Relaxed structures from a DFT study of the ligand transfer F* + Al(C2H5)3 → C2H5* + AlF(C2H5)2, which hands C2H5 to a top In atom (originally bonded to 3 O and 3 F) on fluorinated bixbyite In2O3(111), with 3.4 F per nm²

They can include metastable forms and reference structures, such as a clean host or a free molecule. Learned potentials proposed many of the starting structures, and made any amorphous part.

A slab (AlC6F12H15In48O66), relaxed in r2SCAN+rVV10 with the first 43 atoms held:
148
Lattice="14.3236 0 0 -7.1618 12.4046 0 0 0 25" pbc="T T F"
F 4.151 0.143 6.001
F 12.12 3.526 6
F 5.206 8.733 6
F -0.077 6.39 6.285
F 1.662 9.144 6.285
F -1.592 9.274 6.285
O 3.451 6.006 6.653
O -3.689 6.41 6.653
O 0.23 12.391 6.653
O 8.844 3.03 6.839
O 5.36 3.228 6.839
O 7.274 6.145 6.839
O 10.521 0.148 6.889
O 2.026 3.216 6.889
O 8.93 9.039 6.889
In -1.907 5.341 7.19
In 3.485 8.084 7.189
In -1.586 11.382 7.19
In 3.672 1.929 7.34
In 7.034 1.99 7.258
In 10.812 2.217 7.339
In 9.079 5.097 7.258
In 5.366 5.315 7.258
In 6.993 8.256 7.339
In -0.003 8.269 7.433
In 1.715 5.209 7.535
In -3.512 8.311 7.536
In 1.789 11.287 7.535
In 0.351 2.24 7.654
In -5.401 10.977 7.654
In 5.042 11.591 7.654
O 1.878 0.639 7.798
O 12.827 1.309 7.797
O 6.772 10.455 7.797
O -0.246 4.362 8.107
O 3.502 10.012 8.106
O -3.265 10.432 8.107
O 5.278 0.785 8.201
O 11.001 4.179 8.202
O 5.2 7.438 8.201
O -1.668 7.31 8.318
O 1.661 7.307 8.317
O -0.001 10.191 8.318
O 7.332 2.217 9.344
O 5.458 4.941 9.324
O 8.722 5.174 9.34
O 3.476 2.352 9.525
O 7.46 8.201 9.527
O 10.542 1.83 9.568
O 1.93 4.884 9.706
O -3.91 8.276 9.705
O 1.96 11.654 9.726
O 0.295 2.031 9.827
O -5.562 11.138 9.822
O 5.268 11.651 9.823
In 2.06 0.87 10.13
In 12.547 1.354 10.137
In 6.886 10.175 10.137
In 5.408 1.302 10.198
In 10.49 4.027 10.212
In 5.576 7.051 10.205
In 0 4.152 10.312
In -3.584 10.328 10.302
In 3.579 10.324 10.293
In 7.162 4.105 10.37
In 3.818 4.23 10.456
In 1.78 6.938 10.478
In 8.904 6.962 10.462
In -2.064 7.389 10.472
In 0.273 10.496 10.49
In 8.762 1.179 10.565
O -0.294 6.256 10.798
O 1.891 9.037 10.801
O -1.604 9.539 10.785
O -1.921 3.397 10.927
O 5.201 9.027 10.906
O -3.269 12.376 10.915
O 6.861 0.078 11.147
O 10.835 5.913 11.125
O 3.762 6.428 11.111
O 5.574 3.053 11.371
O 8.893 3.256 11.411
O 7.002 6.005 11.378
O 1.655 0.992 12.268
O 12.681 0.97 12.278
O 7.185 10.478 12.272
O 3.672 10.684 12.433
O 0.257 3.953 12.516
O 3.315 4.108 12.461
O 9.02 7.453 12.466
O -3.918 10.192 12.47
O 9.063 0.737 12.67
O 1.493 7.006 12.819
O -1.886 7.622 12.799
O 0.367 10.263 12.826
In -0.338 6.062 12.998
In 2.113 9.143 13.001
In -1.793 9.677 12.967
In 0.025 0.001 13.137
In -1.69 3.082 13.093
In 5.379 9.409 13.071
In -3.731 12.355 13.074
In 7.125 0.1 13.323
In 3.486 6.088 13.312
In 10.648 6.339 13.322
In 10.948 0.176 13.399
In 1.888 2.949 13.449
In 5.187 3.227 13.447
In 8.742 9.284 13.42
In 8.955 2.957 13.502
In 7.276 6.283 13.458
O 3.805 8.16 13.709
O -1.901 11.603 13.728
O -2.011 5.069 13.76
O 6.997 2.212 13.854
O 8.961 5.049 13.886
O 5.439 5.285 13.875
O 3.648 1.857 13.992
O 10.906 2.252 13.972
O 6.926 8.311 13.995
F 0.057 1.894 14.311
F -5.527 11.435 14.3
F 5.589 11.504 14.295
F 2.156 4.785 14.632
F -4.116 8.155 14.619
H 0.012 8.818 14.858
F 2.897 11.245 14.902
H 0.159 11.28 15.151
H 8.21 0.452 15.457
H 2.394 8.402 15.79
H 0.099 7.385 15.886
C 0.224 8.477 15.883
C 0.479 12.024 15.905
H 5.738 0.697 16.174
C 1.613 8.926 16.362
H -0.577 8.888 16.503
Al 2.044 10.879 16.467
H 11.674 0.403 16.559
C 6.468 0.11 16.738
H 10.28 1.269 17.192
H -1.231 11.672 17.179
C 11.037 0.517 17.443
H 1.756 8.539 17.381
H 6.826 0.732 17.561
C 3.243 11.584 17.855
H 4.035 10.858 18.077
H 11.665 0.954 18.225
H 2.702 11.711 18.801

A slab (AlC6F12H15In48O66), relaxed in r2SCAN+rVV10 with the first 43 atoms held:
148
Lattice="14.3236 0 0 -7.1618 12.4046 0 0 0 25" pbc="T T F"
F 4.151 0.143 6.001
F 12.12 3.526 6
F 5.206 8.733 6
F -0.077 6.39 6.285
F 1.662 9.144 6.285
F -1.592 9.274 6.285
O 3.451 6.006 6.653
O -3.689 6.41 6.653
O 0.23 12.391 6.653
O 8.844 3.03 6.839
O 5.36 3.228 6.839
O 7.274 6.145 6.839
O 10.521 0.148 6.889
O 2.026 3.216 6.889
O 8.93 9.039 6.889
In -1.907 5.341 7.19
In 3.485 8.084 7.189
In -1.586 11.382 7.19
In 3.672 1.929 7.34
In 7.034 1.99 7.258
In 10.812 2.217 7.339
In 9.079 5.097 7.258
In 5.366 5.315 7.258
In 6.993 8.256 7.339
In -0.003 8.269 7.433
In 1.715 5.209 7.535
In -3.512 8.311 7.536
In 1.789 11.287 7.535
In 0.351 2.24 7.654
In -5.401 10.977 7.654
In 5.042 11.591 7.654
O 1.878 0.639 7.798
O 12.827 1.309 7.797
O 6.772 10.455 7.797
O -0.246 4.362 8.107
O 3.502 10.012 8.106
O -3.265 10.432 8.107
O 5.278 0.785 8.201
O 11.001 4.179 8.202
O 5.2 7.438 8.201
O -1.668 7.31 8.318
O 1.661 7.307 8.317
O -0.001 10.191 8.318
O 7.304 2.258 9.326
O 5.477 4.97 9.345
O 8.725 5.24 9.345
O 10.544 1.833 9.521
O 3.49 2.354 9.532
O 7.461 8.215 9.572
O 1.945 4.879 9.705
O -3.919 8.283 9.733
O 1.957 11.64 9.701
O 0.292 2.023 9.822
O -5.56 11.139 9.826
O 5.245 11.653 9.821
In 2.065 0.876 10.143
In 12.535 1.354 10.13
In 6.866 10.197 10.123
In 5.42 1.299 10.209
In 10.482 4.023 10.189
In 5.596 7.069 10.222
In 0.003 4.139 10.303
In -3.578 10.338 10.313
In 3.555 10.335 10.298
In 7.179 4.154 10.386
In 8.743 1.195 10.455
In 3.839 4.228 10.465
In 1.793 6.921 10.47
In -2.058 7.4 10.471
In 0.257 10.483 10.472
In 8.908 6.995 10.569
O -0.297 6.249 10.785
O 1.878 9.024 10.789
O -1.611 9.523 10.805
O -1.931 3.394 10.921
O 5.165 9.051 10.9
O -3.263 12.381 10.926
O 6.868 0.041 11.119
O 10.839 5.906 11.095
O 3.781 6.433 11.129
O 5.612 3.056 11.384
O 8.888 3.289 11.362
O 7.06 6.07 11.445
O 7.13 10.541 12.247
O 12.631 0.949 12.262
O 1.66 1.01 12.268
O 9.11 0.814 12.459
O 0.278 3.924 12.479
O 3.353 4.093 12.468
O -3.907 10.217 12.5
O 3.591 10.659 12.498
O 9.175 7.482 12.672
O 1.493 6.964 12.809
O -1.912 7.579 12.824
O 0.348 10.192 12.83
In -0.326 6.013 12.97
In 2.078 9.079 12.982
In -1.785 9.659 13
In -0.015 0.048 13.129
In -1.682 3.006 13.082
In 5.302 9.418 13.055
In -3.677 12.356 13.098
In 10.704 6.131 13.233
In 3.517 6.056 13.328
In 0.146 12.388 13.32
In 10.828 0.161 13.448
In 1.91 2.937 13.424
In 8.956 2.873 13.441
In 8.638 9.401 13.351
In 5.246 3.161 13.467
In 7.302 6.269 13.576
O -1.799 11.615 13.734
O -1.955 4.977 13.751
O 8.995 4.95 13.788
O 3.759 8.135 13.758
O 7.04 2.08 13.875
O 5.47 5.227 13.901
O 6.862 8.327 13.852
O 3.665 1.848 14.001
O 10.9 2.221 14
F 0.014 1.918 14.301
F -5.583 11.546 14.265
F 5.484 11.517 14.295
F 2.151 4.768 14.62
F 1.938 11.887 14.633
F -4.65 9.12 15.166
H -2.099 9.236 15.359
H -2.765 6.652 15.476
H 8.615 6.189 15.577
H -0.759 8.07 15.564
H 7.427 7.483 16.001
C -1.687 8.447 16.018
C -2.731 7.369 16.32
C 8.243 6.852 16.38
Al -4.552 8.119 16.674
H -1.398 8.988 16.922
H -6.119 10.746 16.982
H -2.366 6.739 17.14
H 6.912 5.351 17.302
C 7.762 5.994 17.551
H 8.56 5.345 17.921
H 7.327 9.536 17.907
C 8.196 10.2 17.93
C -4.823 9.415 18.135
H -3.976 10.111 18.183
H 7.45 6.627 18.386
H -6.31 10.936 18.719
H -4.84 8.91 19.108

A slab (AlC6F12H15In48O66), relaxed in r2SCAN+rVV10 with the first 43 atoms held:
148
Lattice="14.3236 0 0 -7.1618 12.4046 0 0 0 25" pbc="T T F"
F 4.151 0.143 6.001
F 12.12 3.526 6
F 5.206 8.733 6
F -0.077 6.39 6.285
F 1.662 9.144 6.285
F -1.592 9.274 6.285
O 3.451 6.006 6.653
O -3.689 6.41 6.653
O 0.23 12.391 6.653
O 8.844 3.03 6.839
O 5.36 3.228 6.839
O 7.274 6.145 6.839
O 10.521 0.148 6.889
O 2.026 3.216 6.889
O 8.93 9.039 6.889
In -1.907 5.341 7.19
In 3.485 8.084 7.189
In -1.586 11.382 7.19
In 3.672 1.929 7.34
In 7.034 1.99 7.258
In 10.812 2.217 7.339
In 9.079 5.097 7.258
In 5.366 5.315 7.258
In 6.993 8.256 7.339
In -0.003 8.269 7.433
In 1.715 5.209 7.535
In -3.512 8.311 7.536
In 1.789 11.287 7.535
In 0.351 2.24 7.654
In -5.401 10.977 7.654
In 5.042 11.591 7.654
O 1.878 0.639 7.798
O 12.827 1.309 7.797
O 6.772 10.455 7.797
O -0.246 4.362 8.107
O 3.502 10.012 8.106
O -3.265 10.432 8.107
O 5.278 0.785 8.201
O 11.001 4.179 8.202
O 5.2 7.438 8.201
O -1.668 7.31 8.318
O 1.661 7.307 8.317
O -0.001 10.191 8.318
O 7.306 2.262 9.322
O 5.469 4.969 9.342
O 8.721 5.239 9.337
O 10.546 1.834 9.522
O 3.487 2.353 9.532
O 7.459 8.218 9.567
O 1.945 4.877 9.704
O -3.916 8.287 9.735
O 1.963 11.638 9.702
O 0.289 2.022 9.823
O -5.56 11.134 9.834
O 5.25 11.651 9.826
In 2.061 0.873 10.14
In 12.535 1.353 10.136
In 6.87 10.194 10.133
In 5.418 1.298 10.207
In 10.48 4.021 10.187
In 5.585 7.072 10.214
In 0.002 4.137 10.3
In -3.572 10.334 10.334
In 3.558 10.335 10.305
In 8.744 1.195 10.449
In 7.175 4.15 10.372
In 3.834 4.227 10.465
In 1.789 6.923 10.469
In -2.06 7.405 10.481
In 0.255 10.485 10.477
In 8.91 6.999 10.551
O -0.295 6.244 10.77
O 1.88 9.025 10.791
O -1.61 9.533 10.83
O -1.932 3.393 10.925
O 5.17 9.048 10.913
O -3.27 12.381 10.917
O 6.882 0.055 11.099
O 10.82 5.9 11.091
O 3.776 6.435 11.128
O 5.609 3.058 11.381
O 8.884 3.301 11.365
O 7.056 6.074 11.412
O 12.633 0.948 12.27
O 1.653 1.006 12.269
O 7.13 10.516 12.274
O 9.118 0.829 12.455
O 0.272 3.928 12.483
O 3.346 4.096 12.467
O -3.901 10.221 12.54
O 3.602 10.658 12.508
O 9.164 7.489 12.661
O 1.484 6.969 12.808
O -1.93 7.553 12.773
O 0.363 10.212 12.833
In -0.339 6.015 12.953
In 2.081 9.084 12.982
In -0.016 0.039 13.138
In -1.683 3.012 13.087
In 5.313 9.404 13.075
In -1.76 9.667 13.061
In -3.678 12.375 13.084
In 10.684 6.124 13.229
In 7.318 0.014 13.306
In 3.506 6.058 13.326
In 1.902 2.943 13.43
In 8.952 2.894 13.443
In 8.648 9.395 13.391
In 10.829 0.168 13.45
In 5.239 3.164 13.464
In 7.289 6.27 13.512
O -1.783 11.7 13.667
O -1.965 4.984 13.764
O 8.95 4.976 13.804
O 3.76 8.133 13.761
O 7.044 2.108 13.879
O 5.469 5.236 13.886
O 6.871 8.301 13.912
O 3.651 1.863 14.011
O 10.894 2.237 13.998
F 0.012 1.92 14.303
F -5.592 11.539 14.285
F 5.484 11.518 14.306
F 2.152 4.781 14.622
F 1.945 11.912 14.639
H -1.854 8.262 14.952
H -2.404 9.998 15.234
F -4.77 9.072 15.28
H 10.634 6.051 15.622
C -1.953 9.09 15.671
H 0.134 9.836 15.742
H 8.168 6.843 16.046
C -0.646 9.412 16.387
C 10.287 6.561 16.543
H 8.537 5.21 16.627
Al -3.668 8.51 16.591
C 8.794 6.267 16.744
H -0.231 8.517 16.856
H -0.818 10.14 17.182
H -3.457 6.037 17.313
H 8.47 6.579 17.741
H -3.837 10.531 18.147
C -4.101 9.471 18.25
H -5.189 9.459 18.396
H -2.324 8.901 19.398
C -3.413 8.884 19.49
H -3.699 7.84 19.649
H -3.661 9.425 20.408

A slab (C2F11H5In48O66), relaxed in r2SCAN+rVV10 with the first 43 atoms held:
132
Lattice="14.3236 0 0 -7.1618 12.4046 0 0 0 25" pbc="T T F"
F 4.151 0.143 6.001
F 12.12 3.526 6
F 5.206 8.733 6
F -0.077 6.39 6.285
F 1.662 9.144 6.285
F -1.592 9.274 6.285
O 3.451 6.006 6.653
O -3.689 6.41 6.653
O 0.23 12.391 6.653
O 8.844 3.03 6.839
O 5.36 3.228 6.839
O 7.274 6.145 6.839
O 10.521 0.148 6.889
O 2.026 3.216 6.889
O 8.93 9.039 6.889
In -1.907 5.341 7.19
In 3.485 8.084 7.189
In -1.586 11.382 7.19
In 3.672 1.929 7.34
In 7.034 1.99 7.258
In 10.812 2.217 7.339
In 9.079 5.097 7.258
In 5.366 5.315 7.258
In 6.993 8.256 7.339
In -0.003 8.269 7.433
In 1.715 5.209 7.535
In -3.512 8.311 7.536
In 1.789 11.287 7.535
In 0.351 2.24 7.654
In -5.401 10.977 7.654
In 5.042 11.591 7.654
O 1.878 0.639 7.798
O 12.827 1.309 7.797
O 6.772 10.455 7.797
O -0.246 4.362 8.107
O 3.502 10.012 8.106
O -3.265 10.432 8.107
O 5.278 0.785 8.201
O 11.001 4.179 8.202
O 5.2 7.438 8.201
O -1.668 7.31 8.318
O 1.661 7.307 8.317
O -0.001 10.191 8.318
O 7.321 2.24 9.326
O 5.448 4.943 9.327
O 8.719 5.192 9.323
O 10.579 1.831 9.548
O 3.483 2.338 9.541
O 7.448 8.225 9.542
O 1.939 4.878 9.698
O -3.918 8.299 9.717
O 1.962 11.646 9.696
O 0.291 2.024 9.832
O -5.562 11.144 9.844
O 5.268 11.644 9.843
In 2.048 0.882 10.17
In 5.436 1.297 10.196
In 12.563 1.327 10.209
In 10.515 4.027 10.213
In 5.565 7.072 10.211
In 6.886 10.193 10.193
In -0.007 4.149 10.301
In -3.601 10.34 10.312
In 3.567 10.33 10.302
In 7.161 4.126 10.364
In 8.898 6.961 10.432
In 8.772 1.201 10.461
In 3.822 4.221 10.462
In 1.781 6.924 10.466
In -2.066 7.408 10.471
In 0.262 10.495 10.47
O -0.301 6.273 10.766
O 1.871 9.027 10.77
O -1.643 9.564 10.808
O 5.193 9.047 10.946
O -3.244 12.369 10.904
O -1.919 3.362 10.963
O 6.881 0.053 11.131
O 10.86 5.918 11.105
O 3.762 6.435 11.123
O 5.603 3.037 11.383
O 8.891 3.321 11.374
O 6.99 6.018 11.37
O 1.695 0.993 12.321
O 12.748 0.912 12.384
O 0.295 4.001 12.446
O 9.045 7.422 12.427
O 7.199 10.472 12.363
O 9.145 0.841 12.461
O 3.353 4.094 12.467
O 3.577 10.658 12.46
O -3.965 10.306 12.625
O 1.489 6.988 12.81
O -1.886 7.645 12.813
O 0.357 10.208 12.824
In 3.582 0.053 13.028
In -0.346 6.049 12.952
In 2.1 9.093 12.958
In -1.782 9.707 12.985
In -1.654 3.055 13.132
In 5.343 9.413 13.118
In 7.354 0.01 13.321
In 3.506 6.066 13.32
In 10.658 6.301 13.308
In 10.858 0.159 13.442
In 1.894 2.973 13.435
In 7.28 6.23 13.45
In 8.71 9.196 13.381
In -7.107 12.398 13.378
In 8.985 2.933 13.453
In 5.261 3.18 13.467
O -1.997 5.059 13.747
O -1.769 11.648 13.748
O 3.778 8.14 13.755
O 7.069 2.112 13.871
O 8.97 5.025 13.871
O 5.463 5.236 13.894
O 3.686 1.885 14.038
O 10.913 2.243 13.995
O 6.9 8.241 13.977
F 0.024 2.251 14.376
F 5.272 11.319 14.377
F 2.192 4.802 14.633
F -4.151 8.042 14.622
F 1.94 11.905 14.633
H -4.764 10.362 15.271
C -6.133 12.083 15.322
H 1.853 0.394 15.411
H 7.845 9.94 15.65
C -5.692 10.696 15.765
H 0.247 0.052 15.986
H -5.421 10.663 16.825

A slab (AlC6F12H15In48O66), relaxed in r2SCAN+rVV10 with the first 43 atoms held:
148
Lattice="14.3236 0 0 -7.1618 12.4046 0 0 0 25" pbc="T T F"
F 4.151 0.143 6.001
F 12.12 3.526 6
F 5.206 8.733 6
F -0.077 6.39 6.285
F 1.662 9.144 6.285
F -1.592 9.274 6.285
O 3.451 6.006 6.653
O -3.689 6.41 6.653
O 0.23 12.391 6.653
O 8.844 3.03 6.839
O 5.36 3.228 6.839
O 7.274 6.145 6.839
O 10.521 0.148 6.889
O 2.026 3.216 6.889
O 8.93 9.039 6.889
In -1.907 5.341 7.19
In 3.485 8.084 7.189
In -1.586 11.382 7.19
In 3.672 1.929 7.34
In 7.034 1.99 7.258
In 10.812 2.217 7.339
In 9.079 5.097 7.258
In 5.366 5.315 7.258
In 6.993 8.256 7.339
In -0.003 8.269 7.433
In 1.715 5.209 7.535
In -3.512 8.311 7.536
In 1.789 11.287 7.535
In 0.351 2.24 7.654
In -5.401 10.977 7.654
In 5.042 11.591 7.654
O 1.878 0.639 7.798
O 12.827 1.309 7.797
O 6.772 10.455 7.797
O -0.246 4.362 8.107
O 3.502 10.012 8.106
O -3.265 10.432 8.107
O 5.278 0.785 8.201
O 11.001 4.179 8.202
O 5.2 7.438 8.201
O -1.668 7.31 8.318
O 1.661 7.307 8.317
O -0.001 10.191 8.318
O 7.283 2.259 9.339
O 5.426 4.949 9.336
O 8.707 5.21 9.322
O 10.538 1.845 9.539
O 7.455 8.242 9.537
O 3.466 2.354 9.574
O 1.938 4.868 9.737
O -3.901 8.274 9.692
O 1.953 11.653 9.695
O 0.29 2.017 9.835
O -5.555 11.125 9.83
O 5.263 11.652 9.826
In 2.05 0.845 10.153
In 5.395 1.3 10.217
In 12.531 1.337 10.163
In 10.463 4.052 10.194
In 5.591 7.092 10.199
In 6.891 10.214 10.187
In -0.004 4.124 10.312
In -3.56 10.315 10.294
In 3.567 10.335 10.291
In 7.137 4.147 10.37
In 8.736 1.206 10.462
In 3.819 4.235 10.534
In 1.777 6.914 10.485
In 8.903 6.989 10.452
In -2.052 7.375 10.47
In 0.268 10.492 10.465
O -0.293 6.21 10.819
O 1.883 9.01 10.764
O -1.585 9.501 10.77
O -1.945 3.403 10.887
O 5.207 9.064 10.939
O -3.267 12.358 10.922
O 6.853 0.053 11.125
O 10.837 5.926 11.117
O 3.789 6.446 11.111
O 5.545 3.076 11.404
O 8.861 3.339 11.383
O 7.012 6.051 11.365
O 1.635 0.909 12.295
O 12.62 0.972 12.318
O -3.846 10.147 12.449
O 7.169 10.574 12.362
O 3.554 10.7 12.416
O 9.079 0.872 12.469
O 9.044 7.489 12.453
O 0.217 3.814 12.561
O 3.279 4.216 12.615
O 1.524 6.949 12.83
O -1.845 7.599 12.825
O 0.368 10.209 12.796
In 2.105 9.113 12.946
In 12.489 3.072 13.014
In -0.328 6.019 13.012
In -1.749 9.658 12.963
In 5.378 9.479 13.099
In -3.657 12.271 13.093
In 7.305 0.006 13.324
In 1.942 2.794 13.266
In 3.677 6.207 13.291
In -3.665 6.352 13.313
In 14.277 0.018 13.378
In 10.792 0.171 13.419
In 7.341 6.316 13.445
In 8.773 9.305 13.445
In 8.93 2.965 13.469
In 5.268 3.188 13.501
O -2.034 5.037 13.713
O 3.817 8.248 13.723
O 5.557 5.254 13.834
O -1.774 11.583 13.763
O 3.721 1.808 13.892
O 7.044 2.113 13.905
O 8.991 5.058 13.873
O 10.846 2.248 14.026
O 6.939 8.328 13.979
F 5.229 11.322 14.345
F -5.27 11.269 14.371
F -4.105 8.113 14.631
F 1.91 11.89 14.62
F 1.503 3.79 15.117
C 0.063 1.183 15.227
H -0.447 2.154 15.153
F 3.03 5.902 15.317
H 1.122 1.41 15.39
H 0.572 7.02 15.525
H -0.585 5.657 15.624
C -0.035 6.407 16.208
H 12.795 0.241 16.389
Al 2.307 4.729 16.399
C 13.865 0.432 16.453
H 4.565 3.583 16.457
H 3.033 1.607 16.56
H -0.796 7.069 16.632
H 7.203 11.875 16.57
C 3.711 3.593 17.156
C 0.852 5.721 17.263
H -0.276 1.016 17.36
C 3.302 2.147 17.472
H 4.107 1.578 17.945
H 0.224 5.091 17.902
H 1.272 6.484 17.928
H 2.44 2.105 18.144
H 4.118 4.067 18.058

A slab (AlC6F12H15In48O66), relaxed in r2SCAN+rVV10 with the first 43 atoms held:
148
Lattice="14.3236 0 0 -7.1618 12.4046 0 0 0 25" pbc="T T F"
F 4.151 0.143 6.001
F 12.12 3.526 6
F 5.206 8.733 6
F -0.077 6.39 6.285
F 1.662 9.144 6.285
F -1.592 9.274 6.285
O 3.451 6.006 6.653
O -3.689 6.41 6.653
O 0.23 12.391 6.653
O 8.844 3.03 6.839
O 5.36 3.228 6.839
O 7.274 6.145 6.839
O 10.521 0.148 6.889
O 2.026 3.216 6.889
O 8.93 9.039 6.889
In -1.907 5.341 7.19
In 3.485 8.084 7.189
In -1.586 11.382 7.19
In 3.672 1.929 7.34
In 7.034 1.99 7.258
In 10.812 2.217 7.339
In 9.079 5.097 7.258
In 5.366 5.315 7.258
In 6.993 8.256 7.339
In -0.003 8.269 7.433
In 1.715 5.209 7.535
In -3.512 8.311 7.536
In 1.789 11.287 7.535
In 0.351 2.24 7.654
In -5.401 10.977 7.654
In 5.042 11.591 7.654
O 1.878 0.639 7.798
O 12.827 1.309 7.797
O 6.772 10.455 7.797
O -0.246 4.362 8.107
O 3.502 10.012 8.106
O -3.265 10.432 8.107
O 5.278 0.785 8.201
O 11.001 4.179 8.202
O 5.2 7.438 8.201
O -1.668 7.31 8.318
O 1.661 7.307 8.317
O -0.001 10.191 8.318
O 7.283 2.259 9.34
O 5.426 4.949 9.336
O 8.707 5.21 9.322
O 10.538 1.845 9.539
O 7.455 8.242 9.537
O 3.466 2.354 9.574
O 1.938 4.868 9.738
O -3.901 8.274 9.693
O 1.953 11.653 9.695
O 0.29 2.018 9.836
O -5.555 11.126 9.83
O 5.263 11.651 9.826
In 2.05 0.845 10.152
In 5.396 1.301 10.217
In 12.531 1.337 10.162
In 10.463 4.052 10.194
In 5.591 7.091 10.199
In 6.89 10.214 10.186
In -0.004 4.124 10.312
In -3.56 10.315 10.293
In 3.568 10.335 10.291
In 7.137 4.147 10.37
In 8.736 1.206 10.462
In 3.819 4.235 10.534
In 1.776 6.914 10.485
In 8.903 6.989 10.451
In -2.052 7.375 10.47
In 0.268 10.492 10.465
O -0.294 6.21 10.82
O 1.883 9.01 10.763
O -1.585 9.501 10.771
O -1.944 3.403 10.887
O 5.207 9.064 10.938
O -3.267 12.358 10.921
O 6.854 0.052 11.125
O 10.837 5.927 11.117
O 3.789 6.445 11.111
O 5.545 3.076 11.404
O 8.862 3.339 11.383
O 7.012 6.05 11.365
O 1.635 0.909 12.295
O 12.62 0.971 12.316
O -3.847 10.148 12.449
O 7.169 10.573 12.36
O 3.553 10.699 12.416
O 9.08 0.872 12.47
O 9.044 7.488 12.454
O 0.219 3.815 12.563
O 3.28 4.215 12.615
O 1.524 6.949 12.825
O -1.846 7.6 12.826
O 0.368 10.209 12.797
In 2.105 9.113 12.945
In 12.492 3.07 13.015
In -0.329 6.02 13.012
In -1.749 9.658 12.963
In 5.378 9.478 13.096
In -3.657 12.271 13.091
In 7.305 0.005 13.323
In 1.942 2.795 13.268
In 3.677 6.207 13.29
In -3.666 6.353 13.312
In 14.277 0.017 13.375
In 10.793 0.17 13.419
In 7.34 6.315 13.446
In 8.772 9.305 13.445
In 8.932 2.964 13.468
In 5.269 3.187 13.501
O -2.037 5.035 13.709
O 3.817 8.248 13.724
O 5.556 5.253 13.838
O -1.774 11.583 13.765
O 3.722 1.807 13.89
O 7.045 2.113 13.905
O 8.99 5.057 13.874
O 10.847 2.247 14.027
O 6.938 8.327 13.978
F 5.231 11.32 14.343
F -5.276 11.269 14.371
F -4.107 8.114 14.633
F 1.912 11.889 14.62
H -0.43 2.18 15.123
F 1.521 3.777 15.129
C 0.05 1.194 15.217
F 3.022 5.905 15.315
H 1.111 1.395 15.402
H 0.538 6.999 15.483
H -0.602 5.621 15.605
C -0.064 6.389 16.176
H 12.722 0.333 16.355
C 13.799 0.474 16.438
Al 2.301 4.742 16.408
H 3.107 1.645 16.517
H 4.587 3.665 16.522
H -0.836 7.051 16.583
H 7.088 11.894 16.565
C 3.712 3.63 17.192
C 0.83 5.738 17.244
H -0.328 1.051 17.346
C 3.332 2.165 17.452
H 4.134 1.603 17.938
H 0.209 5.116 17.898
H 1.243 6.519 17.893
H 2.449 2.082 18.094
H 4.073 4.088 18.121
